Computed values

According to r2SCAN, barium titanium oxide in #99 (tetragonal perovskite structure, in tension along [001], other stresses relaxed) (remark: in r2SCAN the structure is unstable, or nearly so, even before it's strained; the structure may change to another form before the highest stress) has a Ba-O bond length (most elongated bond of this type) under a tensile strain of 27.5% of 2.847 Å, a Ba-O bond length (most elongated bond of this type) under a tensile strain of 30% of 2.863 Å, a Ba-O bond length (most elongated bond of this type) under a tensile strain of 32.5% of 2.881 Å, a Ba-O bond length (most elongated bond of this type) under a tensile strain of 35% of 2.901 Å, a Ba-O bond length (most elongated bond of this type) under a tensile strain of 37.5% of 2.924 Å and a Ba-O bond length (most elongated bond of this type) under a tensile strain of 40% of 2.950 Å.
According to LAK on r2SCAN geometries, an O atom (bonded to 1 In and 3 Zn; 3.93 Å from the defect) at an O vacancy holding two H (charge 0; as two H on metals; the missing O was bonded to 2 Ga and 1 Zn; nearest metals Zn at 1.9 Å, Ga at 1.9 Å, Ga at 2.1 Å, Ga at 3.0 Å and Ga at 3.1 Å) in amorphous indium gallium zinc oxide with an atomic ratio of In:Ga:Zn = 1:1:4 (remark: such values missed their lab check; a learned potential made the glass; includes a lasting rearrangement of the glass) has a ¹⁷O C_Q of 2.97 MHz.
According to r2SCAN+rVV10, initially clean monoclinic HfO2(-111) with 5.3 HBr per nm² adsorbed (1.31 nm² cell) (remark: a rebuilt layer, which a real surface needn't reach) has a mean Bader charge of added Br bonded to 1 Hf of -0.66 e and a mean Br-Hf bond length for added Br bonded to 1 Hf of 2.669 Å.
At the r2SCAN+rVV10//rev-vdW-DF2 level, Ru(cyclo[CH2CHCHCHCHCH])(ads) on ruthenium (0001) (remark: the same calculation in rev-vdW-DF2 missed its lab check) shows a formation energy relative to Ru(s), CH4(g) and H2(g) of 6.30 eV.
At the r2SCAN+rVV10 level, a freestanding (0001)-oriented film of wurtzite ZnO (P63mc, 2 cation layers thick) (2×2 cell, with 2 × (F⁻ added on the positive face and H⁺ added on the negative face) per 36 Å² cell) (remark: not checked against measurements) shows a mean metal–ligand bond distance ⟨d⟩ in metal layer 1 numbered from the positive polar face of 2.021 Å and a mean metal–ligand bond distance ⟨d⟩ in metal layer 2 numbered from the positive polar face of 1.962 Å.
At the LAK with a full core hole on r2SCAN geometries level, an O atom (neighbours Ga at 1.87 Å (which has 4 O), Zn at 2.01 Å (4 O), In at 2.14 Å (5 O), In at 2.43 Å (5 O)) in low-density a-InGaZnO4 model with ρ = 5.53 g·cm⁻³ (defect-free, quenched sample 4, 1 eV broadening, energy scale calibrated to ZnO's measured peak) (remark: not checked against measurements; a learned potential made the glass) shows a cross section at the 1st of 3 maxima in the O K-edge NEXAFS spectrum of 1.00 Mb, an O K-edge XANES peak height (absolute cross section, 2nd of 3 peaks) of 1.08 Mb and an O K-edge XAS peak height (absolute cross section, 3rd of 3 peaks) of 0.62 Mb.
According to RPBE//PBE0-D3(BJ), the gas-phase reaction Al(CH2CHCH2)(CH3)2 → Al(CH3) + CH3CH2CHCH2 (remark: not checked against measurements) has a molar reaction enthalpy at 298 K of 142.4 kJ/mol.
At the r2SCAN level, the (Pt_{Si}–B_{Si}) defect complex in diamond cubic elemental silicon (charge -1, Cs symmetry, local vibrational mode: the highest of 3, mainly a stretch of Si-B) shows a harmonic vibrational frequency shift on substituting ¹⁰B for the defect's ¹¹B of 27.8 1/cm and an isotopic shift Δν in the harmonic approximation (³⁰Si relative to ²⁸Si at a site 2.01 Å from the B of the defect) of -3.4 1/cm.
At the transition-state theory on ωB97M-V//r2SCAN+rVV10 level, the etch step (*O)SiF3 + CH3F(g) → *OCH3 + SiF4(g) (CH3F breaking the last Si-O back bond; once the site has reacted with 2 HF) on α-cristobalite SiO2(101), θ(F) = 4.9 nm⁻² (1.63 nm² cell) (remark: r2SCAN+rVV10 missed its lab check on barriers) shows a log10(rate/s⁻¹) per free site, from the gas at 1 Torr and 25 °C of -41.1, a log10(rate/s⁻¹) per free site, from the gas at 1 Torr and 250 °C of -22.9, a log10(rate/s⁻¹) per free site, from the gas at 1 Torr and 600 °C of -13.0, a log10 of the first-order rate constant in s⁻¹ for reaction of the adsorbed reactant at 25 °C of -36.9, a log10 of the first-order rate constant in s⁻¹ for reaction of the adsorbed reactant at 250 °C of -16.2 and a log10 of the first-order rate constant in s⁻¹ for reaction of the adsorbed reactant at 600 °C of -5.1.
According to rev-vdW-DF2, Ti adatom on a freestanding GaS monolayer (remark: the same atoms are lower as another defect; such values missed their lab check) has a (0/-) charge transition level above the VBM of 2.54 eV, a (0/-) charge transition level below the CBM of -0.11 eV and a charge-state transition energy E(0/-1) on the absolute vacuum scale of -3.91 eV.
At the HISS + transition-state theory with a kT/h prefactor level, an N dangling bond (backed by two Si) near the interface of nitrided SiO2 on Si0.75Ge0.25(110) strained to Si (0.3 Å into the amorphous SiO2 from interface 2, total charge 0, reaction: N-H → bare N + H in a nearby bond) (remark: one path at one site in one model; the atom ends bonded to another, not bare; the bonds that change differ from those named; not checked against measurements) shows a log10(k_rev/s⁻¹) with zero-point energy correction at 125 °C of -19.3 and a log10(k_rev/s⁻¹) with zero-point energy correction at 400 °C of -5.9.
According to r2SCAN ΔSCF on r2SCAN+rVV10 geometries, a Cl atom (in Cl4Mo; bonded to Mo, and to 3 Mo of the surface) of reacted MoCl5 (split into Cl4Mo (on Mo and O) and Cl (on Mo)) on Mo(110), with half a layer of O in threefold hollows (2×1) (coverage 0.89 per nm²) (remark: its lab check passed, but had no case like this; other products may be lower) has a Cl 2p3/2 core-level binding energy relative to EF (calibrated against one experimental peak) of 199.04 eV.
At the ωB97X-D3(BJ) level, gaseous TiCl2(OH)⁺ (singlet, cation of: dichloro(hydroxo)titanium) shows a zero-point energy of 0.432 eV, a lowest harmonic frequency of 106 1/cm and a maximum harmonic vibrational wavenumber of 3816 1/cm.
According to transition-state theory on optB88-vdW//r2SCAN+rVV10, the reaction C2H6ClOSi* + H* → C2H7ClOSi at a full inhibitor layer of dichlorodimethylsilane (bound by SiMe2Cl2 + H* → SiC2H6Cl* + HCl; 3.6 per nm²) on a-Al2O3 (7.2 OH/nm²) (1.11 nm² cell) (remark: r2SCAN+rVV10 missed its lab check on layers' densities and losses; one patch of a glass that a learned potential made; the loss may only thin the layer; the slab has a lower form) has a log10(net TOF / s⁻¹) at 150 °C, without competing reactions of 4.0, a log10(net TOF / s⁻¹) at 250 °C, without competing reactions of 6.8, a log10(net TOF / s⁻¹) at 350 °C, without competing reactions of 8.4 and a log10(net TOF / s⁻¹) at 450 °C, without competing reactions of 9.2.
According to rev-vdW-DF2, (CH3)3CNH2/ε-TaN(10-11) (N-terminated surface) has a zero-point energy change on adsorption (ΔZPE) of 0.07 eV, a net QTAIM charge on the adsorbate of 0.03 e, a change in work function due to adsorption of one adsorbate per 1.12 nm² of -0.94 eV and a maximum harmonic vibrational wavenumber of the adsorbate of 3317 1/cm.
At the LDA on r2SCAN+rVV10 geometries level, a free-standing (001) film of 6 cation layers cut from polar orthorhombic (Pca21) Hf0.5Zr0.5O2 (polar axis c, Hf and Zr in alternate planes, with 1 × (O replaced by N on the positive face and H⁺ added on the negative face) per 26 Å² cell) (remark: not checked against measurements) shows an E_surf (mean of both faces, relative to the crystal and free NH3 and H2O at 0 K) of 2.52 J/m^2, an E − E_ref (ref.: bulk monoclinic P21/c with isolated NH3 and H2O at 0 K) of 735.9 meV per cation and a bulk energy difference ΔE, parent phase minus monoclinic (P21/c) phase of 43.9 meV per cation.